{"compound": "cubic ScTaFe₄", "space_group": "#216", "system": "neutral C interstitial, 24-atom cell", "method": "r²SCAN", "DOS within ~0.4 eV of EF [states/eV per atom]": 0.563, "spin polarisation in the vicinity of the Fermi level [%]": -7.14, "total magnetic moment per cell [Bohr magnetons]": 28.41, "maximum spin magnetic moment on a single atom [Bohr magnetons]": 2.546}
{"compound": "cubic Cu₃Sn(111)", "space_group": "#221", "system": "8.8 Å film", "method": "r2SCAN+SOC", "workfunction [eV]": 4.67}
{"compound": "rhombohedral GeSi₁₁", "space_group": "#146", "system": "neutral H interstitial, 48-atom cell", "method": "r²SCAN", "remark": "doubtful: the moment doesn't fit the electron count, so bands are partly filled on this k-mesh", "total magnetic moment per cell [Bohr magnetons]": 0.725, "maximum spin magnetic moment on a single atom [Bohr magnetons]": 0.034}
{"compound": "CuPN2", "space_group": "I-42d", "system": "Te substituting for Cu, 1 in 8", "method": "PBEsol", "remark": "doubtful", "total magnetic moment per cell [Bohr magnetons]": 0.141, "maximum spin magnetic moment on a single atom [Bohr magnetons]": 0.023}
{"compound": "rhombohedral cuprous nitrate (CuNO₃)", "space_group": "#167", "method": "mBJ", "strong-absorption edge at α = 10 × 10⁴ cm⁻¹ [eV]": 0.743, "reflectance R at λ = 589 nm [%]": 73.55, "n(589 nm)": 0.405, "extinction coefficient k at 589 nm": 2.037, "n(193 nm)": 1.767, "extinction coefficient k at 193 nm": 0.811}
{"compound": "triclinic scandium thiophosphate (ScPS₄)", "space_group": "#2", "method": "rVV10", "harmonic average of the effective mass of holes over crystal directions [m0]": 1.190}
{"compound": "tetragonal MnFe₂Ni₃(101)", "space_group": "#129", "system": "9.9 Å film", "method": "HSE06", "computed Eg [eV]": 0.00}
{"compound": "tetragonal Ti₄AuIn₃(110)", "space_group": "#123", "system": "6.2 Å film", "method": "LDA", "workfunction [eV]": 4.06}
{"compound": "CrCo2Ga", "space_group": "Fm-3m", "system": "Zn substituting for Ga, 1 in 8", "method": "r²SCAN", "unit-cell parameter a [Å]": 5.670, "mean distance between the dopant and its 8 nearest neighbours [Å]": 2.465, "lattice volume change on a per-atom basis [%]": -0.175}
{"compound": "monoclinic Ge₃Se₄(110)", "space_group": "#12", "system": "3.6 Å film", "method": "PBEsol", "computed Eg [eV]": 0.00}
{"compound": "tetragonal V₂Pd₃(110)", "space_group": "#139", "system": "7.6 Å film", "method": "r²SCAN", "remark": "doubtful", "net magnetic moment μ [Bohr magnetons per atom]": 0.15}
{"compound": "orthorhombic Ta₄NbV₃C₈", "space_group": "#25", "system": "neutral vacancy on the Ta sublattice (site 2 of 3), 32-atom cell", "method": "PBEsol", "DOS within ~0.4 eV of EF [states/eV per atom]": 0.365}
{"compound": "tetragonal LaYNb₂O₈", "space_group": "#82", "method": "HSE06", "remark": "doubtful", "effective mass of electrons [m0]": 3.02}
{"compound": "hexagonal Ti₄Co₃(0001)", "space_group": "#176", "system": "10.5 Å film", "method": "r²SCAN", "DOS within ~0.2 eV of EF [states/eV per atom]": 0.929}
{"compound": "monoclinic InGaAl₈P₈Sb₂", "space_group": "#5", "method": "r2SCAN+D3(BJ)", "harmonic average of the effective mass of holes over crystal directions [m0]": 0.338}
{"compound": "tetragonal SrLa₂Sn₂(100)", "space_group": "#127", "system": "9.0 Å film", "method": "SG4", "DOS within ~0.2 eV of EF [states/eV per atom]": 1.056}
{"compound": "monoclinic SrCuMnSe₃", "space_group": "#11", "system": "neutral vacancy on the Sr sublattice, 24-atom cell, from the pure elements", "method": "r²SCAN", "E_form [eV]": 4.78}
{"compound": "cubic Cs₂ThCl₆(111)", "space_group": "#225", "system": "18.5 Å film", "method": "HSE06", "mean nearest-neighbour (NN) spacing [Å]": 2.921, "geometric slab thickness excluding atomic radii [Å]": 15.67, "minimum interatomic distance [Å]": 2.667}
{"compound": "Sc2AsSb", "space_group": "P4/mmm", "system": "(110) surface, 11.2 Å film", "method": "r²SCAN", "workfunction [eV]": 4.41}
{"compound": "triclinic GaAsS₃Se", "space_group": "#1", "system": "neutral vacancy on the As sublattice, 36-atom cell", "method": "r²SCAN", "average outward displacement of the defect's nearest neighbors [Å]": -0.524, "maximum change in position of a host atom [Å]": 1.065}
{"compound": "trirutile zinc tantalate(100)", "system": "9.5 Å film", "method": "HSE06", "computed Eg [eV]": 4.98, "expt.": "bulk ZnTa2O6 (Pbcn): band gap 4.36 eV"}
{"compound": "trigonal Cd₃HgZn₂S₆", "space_group": "#156", "system": "N-for-S substitution (site 5 of 6), 1 in 18", "method": "r²SCAN", "ΔE_sub [eV]": 4.02}
{"compound": "monoclinic KAuCl₂(100)", "space_group": "#12", "system": "12.2 Å film", "method": "r²SCAN", "computed direct gap Eg,dir [eV]": 4.121}
{"compound": "Cu2NiO3", "space_group": "Pmmn", "system": "(010) surface, 4.7 Å film", "method": "HSE06", "remark": "not the ground state", "computed Eg [eV]": 0.00}
{"compound": "tetragonal LaSnSe(100)", "space_group": "#139", "system": "8.4 Å film", "method": "LDA", "workfunction [eV]": 4.54}
{"compound": "tetragonal tribarium silicate (Ba₃SiO₅)", "space_group": "#140", "system": "Ag-for-Si substitution, 1 in 4", "method": "PBEsol", "total magnetic moment per cell [Bohr magnetons]": 1, "maximum spin magnetic moment on a single atom [Bohr magnetons]": 0.229}
{"compound": "rhombohedral InAl₄P₃Sb₂(112̄0)", "space_group": "#160", "system": "8.2 Å film", "method": "WC", "computed direct gap Eg,dir [eV]": 1.224}
{"compound": "V5P3", "space_group": "P63/mcm", "system": "neutral C interstitial, 32-atom cell, P-rich", "method": "PET-OMat-S (machine-learned potential)", "E_form [eV]": -0.97}
{"compound": "orthorhombic Cs₂AgVS₄", "space_group": "#70", "system": "Sn-for-vanadium substitution, 25% Sn", "method": "GAM", "maximum spin magnetic moment on a single atom [Bohr magnetons]": 0.086}
{"compound": "orthorhombic InGa₆P₂As₅", "space_group": "#44", "system": "Al-for-Ga substitution (site 5 of 6), 1 in 12", "method": "PBEsol", "ΔE_sub [eV]": -0.28}
{"compound": "hexagonal Y₂RuFe₃", "space_group": "#194", "system": "Zr-for-Y substitution, 1 in 12", "method": "r²SCAN", "DOS within ~0.4 eV of EF [states/eV per atom]": 0.749, "spin polarisation in the vicinity of the Fermi level [%]": -39.02, "total magnetic moment per cell [Bohr magnetons]": 38.18, "maximum spin magnetic moment on a single atom [Bohr magnetons]": 2.533}
{"compound": "tetragonal AuTlS₂", "space_group": "#127", "method": "MACE-MPA-0 (machine-learned potential)", "polycrystalline shear modulus in the Voigt-Reuss-Hill approximation [GPa]": 5.34, "Young's modulus (Voigt–Reuss–Hill average) [GPa]": 14.75, "single-crystal elastic constant C11 [GPa]": 26.79, "single-crystal elastic constant C12 [GPa]": 13.93, "single-crystal elastic constant C13 [GPa]": 9.59, "single-crystal elastic constant C33 [GPa]": 81.33}